{"formula": "elementary step Mo(C2H5)Cl4* + H* → MoCl4* + C2H6* on Mo(110)", "xc": "harmonic transition-state theory on r2SCAN+rVV10//rev-vdW-DF2", "remark": "the same calculation in rev-vdW-DF2 missed its lab check on barriers; only an estimate, as no saddle converged; a reactant or product has no intact minimum; further bonds break past the saddle", "log10 kb (s⁻¹ per site, unit coverages) at 300 °C": -4.1}